Simulation summary

Formula	Symmetry	System	Method	Remark	Result	experiment
CaSc2Zn6	P6/mmm	-	optB88-vdW	-	volume 18.2 A^3/atom	-
Mg2MoO5	C2	-	r²SCAN	-	enthalpy of formation -2.56 eV/atom	-
La2V2B3	C2/m	-	r²SCAN	-	calculated density 5.311 g cm⁻³; average nearest-neighbor distance ⟨dNN⟩ 2.249 Å; a 11.21 Å; unit-cell edge length b 4.014 Å; unit-cell parameter c 5.953 Å; lattice parameter β (conventional cell) 105.9 deg	-
MoRu4Al3	P4/mmm	-	LDA	-	mean density of states in a window of roughly ±0.2 eV centred on EF 0.425 states/eV per atom	-
YAlCl6	C2	-1% (001) biaxial strain	r2SCAN+D3(BJ)	-	volume 25.4 A^3/atom	-
GaSCl	Amm2	+0.75% (001) biaxial strain	HSE06+D3	-	calculated direct gap Eg,dir 4.298 eV; reciprocal of the direction-averaged inverse hole effective mass 1.967 m_0; total energy per atom referenced to zero strain 0.258 meV atom⁻¹; mean in-plane stress σ∥ (positive = tensile) 0.484 GPa	-
PbSrAsBr	R3m	using the PbSrPBr cell parameters	rev-vdW-DF2	-	electron effective mass 0.20 m_0	-
L12 PdCu3	Pm-3m	+1% uniaxial strain along [001]	r²SCAN	-	mean density of states in a window of roughly ±0.2 eV centred on EF 0.363 states/eV per atom; average Fermi velocity 7.298 10⁵ m/s; total energy per atom referenced to zero strain 0.370 meV atom⁻¹; uniaxial stress σ (positive in tension) 1.042 GPa	-
Pd4Ag5	Immm	-1.5% biaxial strain in the (100) plane	r²SCAN	doubtful	total energy per atom referenced to zero strain 4.763 meV atom⁻¹	-
Co5Ni7	Cmmm	-	EAM (force field)	-	lowest zone-center optical phonon frequency (negative if imaginary) 90.74 cm⁻¹	-
Fe3N	P6322	spins parallel	AM05	-	magnetization M 1.43 μB per atom	Fe3N (ε, P6322): saturation moment per atom = 1.5 μB
ErV2	P6/mmm	-	r²SCAN	-	magnetization M 0.99 μB per atom	-
KCd2InS4	I-42m	-	GGA-PBEsol	-	bulk modulus B0 35 GPa	-
Mg2RuH6	Fm-3m	uniaxial strain ε = +2% along [111]	WC	-	electron effective mass 0.71 m_0	-
AgPtCuAl5	P4mm	-	r²SCAN	doubtful: two programs disagree under PBEsol	refractive index n (λ = 193 nm) 0.966	-
NaBaHgBi	F-43m	-	AM05	-	calculated direct gap Eg,dir 0.759 eV	-
Ni2SnSb	P-6m2	+2.25% biaxial strain in the (11-20) plane	PET-OMat-S (machine-learned potential)	-	volume 17.7 A^3/atom	-
CoNi2Sn	P4/mmm	-	r²SCAN	-	magnetization M 0.32 μB per atom	-
Ba4Ni	Pm-3m	-	r2SCAN+rVV10	doubtful: it includes the strain energy of another functional's geometry	enthalpy of formation 0.07 eV/atom	-
Ga2ScB2N5	R3m	using the Ga2AlB2N5 cell parameters	GGA-PBEsol	-	E_onset (α = 10 μm⁻¹) 3.509 eV; R(589 nm) 20.67 %; refractive index n (λ = 589 nm) 2.667; 589 nm extinction coefficient 0.000; refractive index n (λ = 193 nm) 2.530; 193 nm extinction coefficient 1.171	-
delta-Sb2Te	-	uniaxial strain ε = -3% along [11-20]	r2SCAN+D3(BJ)	-	a 4.304 Å; unit-cell parameter c 18.04 Å; calculated density 6.519 g cm⁻³; average nearest-neighbor distance ⟨dNN⟩ 2.959 Å; min. Te–1NN distance 2.981 Å; maximum first-shell Te–neighbour separation r_max 3.161 Å	unstrained Sb2Te (trigonal, P-3m1): a = 4.274, c = 17.652 Å
Sn3Br2I4	P-3m1	at 4 GPa	evGW0@PBEsol	-	calculated direct gap Eg,dir 2.039 eV	-
Hf5RhNi4	P4/mmm	-	MACE-MPA-0 (machine-learned potential)	-	VRH shear modulus G 40.00 GPa; isotropic Young's modulus in the Voigt–Reuss–Hill (VRH) scheme 109.8 GPa; single-crystal elastic constant C11 192.7 GPa; single-crystal elastic constant C12 120.5 GPa; single-crystal elastic constant C13 118.5 GPa; single-crystal elastic constant C33 191.5 GPa	-
MgMnSi	P4/nmm	-	rVV10	-	mean density of states in a window of roughly ±0.2 eV centred on EF 0.554 states/eV per atom; DOS spin polarization near EF -8.43 %; VRH shear modulus G 53.16 GPa; isotropic Young's modulus in the Voigt–Reuss–Hill (VRH) scheme 134.4 GPa; single-crystal elastic constant C11 153.0 GPa; single-crystal elastic constant C12 80.58 GPa	-